Simulation summary

Compound, Symmetry, Functional, Remark, Result
Mg₂CrTi₃S₈, R3̄m, r2SCAN, has imaginary modes, most imaginary phonon frequency -263 cm-1; highest phonon frequency 397 cm-1
Zn3O(SO4)2, P21/m, r2SCAN, has imaginary modes, most imaginary phonon frequency -39 cm-1; highest phonon frequency 1301 cm-1; highest longitudinal phonon frequency at gamma 1301 cm-1